Calculated properties

At the DD-PBE0 on HSE06 geometries level, a vacancy on the Zr sublattice (V_Zr) in ordered Hf0.5Zr0.5O2 [Pc, monoclinic] (polar orthorhombic phase, Hf and Zr in alternate (001) planes, charge -3, spin 1/2, about C1 symmetry, nucleus: Zr with 7 O at 2.01 to 2.28 Å, 2.13 Å from the atom with the most spin) (remark: this charge is never the stable one; the isotropic part is numerically unsure by about 3 MHz; the isotropic part lacks core polarization) shows an isotropic ⁹¹Zr hyperfine coupling a of 10.6 MHz. According to harmonic transition-state theory on rev-vdW-DF2, the decomposition of chemisorbed or physisorbed Al(C2H5)3F to surface-bound Al(C2H5)3 and F on Al/Ir-terminated IrAl(110) (remark: this method missed its lab check on barriers; a bond is so stretched that an adsorbate may be little more than its pieces) has a log10 of the forward rate constant in s⁻¹ (200 °C) of -1.6, a log10 of the forward rate constant in s⁻¹ (300 °C) of 1.0, a log10 of the forward rate constant in s⁻¹ (400 °C) of 2.9 and a log10 of the backward rate constant in s⁻¹ (300 °C, per site at unit coverages) of 3.7. According to HSE06 on r2SCAN geometries, an O atom (bonded to 4 In; 3.77 Å from the defect) at interstitial H (charge +1; as a hydroxyl; nearest metals In at 2.6 Å, In at 2.6 Å, In at 2.8 Å, In at 2.8 Å and In at 3.5 Å) in amorphous In2O3 (remark: such values missed their lab check; a learned potential made the glass) has a quadrupole coupling C_Q of ¹⁷O of 2.50 MHz. According to PBEsol ΔSCF on r2SCAN+rVV10 geometries, a surface Ir atom (bonded to 9 Ir, and to Si of the adsorbate; 1.2 Å below the adsorbate-free surface's top heavy atom) beside reacted SiH3 (split into Si (on Ir and O), OH (with O from the slab, with no bond to the surface) and 2 × H (on Ir)) on O-covered Ir(111) (0.25 ML, fcc sites, 2×2) (coverage 0.98 per nm²) (remark: its lab check passed, but had no case like this; other products may be lower) has a core-level Ir 4f7/2 binding energy (from the Fermi level, calibrated to one measured line) of 60.53 eV and a core-level Ir 4f7/2 binding-energy shift (relative to the substrate's own line) of -0.28 eV. At the RPBE//rev-vdW-DF2 level, the elementary step MoOCl4* → MoOCl3* + Cl* on NH-covered Mo(110) with 5.3 preadsorbed NH per nm² (1.12 nm² cell) (remark: the layer rearranges into a higher form than its reference, and a lower one may exist; a pose with a barely broken bond is lower; an adsorbed state may be short-lived; it may split as it lands; no saddle, as the path falls straight to the products) shows an energy of the proposed path's top above the adsorbed reactant of 0.00 eV. At the HSE06 ΔSCF on r2SCAN geometries level, an In atom (neighbours O at 2.05, 2.11, 2.15, 2.17 and 2.20 Å; nearest metal Zn at 3.01 Å; 2.26 Å from the defect) at an O vacancy (charge +2; the missing O was bonded to 2 In, 1 Ga and 1 Zn; nearest metals In at 2.3 Å, In at 2.3 Å, Zn at 2.5 Å, Ga at 2.9 Å and Ga at 3.2 Å) in amorphous InGaZnO4 (a-InGaZnO4) (remark: not checked against measurements; a learned potential made the glass; without the cell's charged background, about 0.2 eV higher per unit of positive charge) shows a core-level In 3d binding-energy shift (relative to its element's mean in the defect-free film) of 0.51 eV. According to transition-state theory on r2SCAN+rVV10, MoO2Cl2 adsorbed on a full inhibitor layer of butylphosphonic acid (bound by BuPO3H2 + OH* → PC4H10O3* + H2O; 5.4 per nm²) on a-Al2O3 (7.2 OH/nm²) (1.11 nm² cell, gas at 10 Pa) (remark: not checked against measurements; one patch of a glass that a learned potential made; the reference layer relaxed to a lower form; the slab has a lower form; with estimated vibrations) has a log10 of the equilibrium fractional coverage by the intact molecule, ignoring reactions (400 °C) of -10.0. According to r2SCAN ΔSCF on r2SCAN+rVV10 geometries, an O atom (in ClMoO2; bonded to Mo; one of 2 alike) of the adsorbed product of the step O-H* + MoO2Cl2 → O-MoO2Cl* + HCl on Ge(100)-(2×1), with one OH and one H on each dimer, and every OH on the same side of the row (coverage 0.78 per nm²) (remark: its lab check passed, but had no case like this; the product may have lower forms; less sure, as electrons probably drifted into a level that the hole pulls down) has a core-level O 1s binding energy (from the vacuum level of the adsorbate-free surface, calibrated to one measured line) of 535.23 eV. At the r²SCAN level, O vacancy with added H near the amorphous HfO2/amorphous In2O3 interface (5.4 Å into the amorphous HfO2 from interface 1) (remark: one site in one model; a nearby site is lower; a lower state of another sort isn't counted; a lower structure may be missing; the passivant doesn't stay bonded at the defect; includes a wider rearrangement of the stack; not checked against measurements) shows a binding energy (positive if bound) relative to interstitial H 5.4 Å into the amorphous HfO2 (Fermi level at the VBM of amorphous In2O3) of 1.35 eV and a binding energy (positive if bound) relative to interstitial H 5.4 Å into the amorphous HfO2 (Fermi level at the CBM of amorphous In2O3) of 1.35 eV. At the ωB97M-V//ωB97X-D3(BJ) level, the gas-phase dissociation VBr⁻ → V⁻ + Br (remark: not checked against measurements; includes a large, rough spin-orbit shift; a ground state's spin is unsure) shows a dissociation energy at 0 K of 4.36 eV. According to transition-state theory on optB88-vdW//r2SCAN+rVV10, the reaction [C4H9S]* + HfCpCl3 → Cl* + [C4H9S]Hf(C5H5)Cl2 (HfCpCl3 = trichloro(cyclopentadienyl)hafnium) at a full inhibitor layer of butanethiol (bound by BuSH → C4H9S* + ½ H2; 5.7 per nm²) on bare Ru(0001) surface (1.57 nm² cell, gas at 10 Pa) (remark: not checked against measurements; from a constrained structure, not a true saddle; the final products' energy is unknown; with estimated vibrations) has a log10 of the net rate per site in s⁻¹, ignoring competing reactions (150 °C) of -49.2, a log10 of the net rate per site in s⁻¹, ignoring competing reactions (250 °C) of -40.2 and a log10 of the net rate per site in s⁻¹, ignoring competing reactions (350 °C) of -34.0. According to RPBE//r2SCAN+rVV10, the ligand transfer F* + Al(CH3)3 → CH3* + AlF(CH3)2, which hands CH3 to a top Hf atom (originally bonded to 5 F and 1 O) on amorphous-phase HfO2, θ(F) = 6.7 nm⁻² (1.19 nm² cell) (remark: r2SCAN+rVV10 missed its lab check on barriers; a higher saddle may lie on the way; a lower path may exist; one patch of a glass that a learned potential made; the surface is metastable, as it has a lower form) has an activation barrier (from the adsorbed state) of 1.21 eV, a transition-state energy (relative to the separated reactants) of 0.91 eV, a reverse barrier (from the adsorbed products) of 1.39 eV and an overall barrier (largest rise from any state to a later one, desorption included) of 1.21 eV. At the r2SCAN+rVV10 level, (Mg, Zr) co-doped layered hexagonal GaN with 25% Mg and 25% Zr on the cation sites, layers held flat (stress-free, one quasi-random Ga24Mg12Zr12N48 cell) shows a mean Bader charge of Ga of 1.66 e, a mean Bader charge of Mg of 1.71 e, a mean Bader charge of Zr of 2.31 e and a mean Bader charge of N of -1.83 e. At the PBEsol level, the N–vacancy complex (N_C–V_C) in 3C-SiC [F-43m, cubic] (in the lowest form on its migration path) (remark: a rival form or path lies close; the pair may not be bound; not checked against measurements) shows a relaxation volume (charge +2, Fermi level at the valence band top) of -3.7 Å³ and a relaxation volume (charge +2, Fermi level at the conduction band bottom) of -5.0 Å³. According to r²SCAN, the C–Mg complex (C_O–Mg_Zr) in monoclinic ZrO2 (charge +4, at a 3-fold site of O, C1 symmetry, atom: the defect's C, with 3 O, 1 Mg and 2 Zr as neighbours) has a single-atom (Einstein) wavenumber (stiffest axis, with all other atoms held) of 1390 cm-1, a single-atom (Einstein) wavenumber (middle axis, with all other atoms held) of 1239 cm-1 and a single-atom (Einstein) wavenumber (softest axis, with all other atoms held) of 716 cm-1. According to rev-vdW-DF2, the band of the Si-H stretch of SiH bonded to Ge and two Si (mixed with the Si-H stretch of SiH bonded to two Ge and Si; one mode per cell) on Si0.5Ge0.5(100)-(2×1), with one H on each dimer atom (1.2 nm² cell) (remark: one random arrangement of the alloy) has a mean length of the stretching bonds of 1.506 Å.